Calculated properties

clean Mo(110) vs. amorphous SiO2 with 4.1 OH/nm², initial uptake of MoO2Cl2 after the inhibitor methanesulfonic acid (100 Pa; a full layer wherever it stays), at 10 Pa precursor | transition-state theory on r2SCAN+rVV10 (no better than guessing on published processes) (remark: this method missed its lab check on sticking probabilities; first steps on ideal surfaces, not a film's selectivity; one patch of a glass that a learned potential made; the limits are for a further step that takes 1 s or no time; the slab has a lower form; this approach missed its lab check on selectivity; uptake on Mo(110) is rough) | lower bound on log10 of the ratio of uptake rates, Mo(110) to SiO2, at 250 °C: 5.1 | upper bound on log10 of the uptake-rate ratio, Mo(110) to SiO2, at 250 °C: 10.7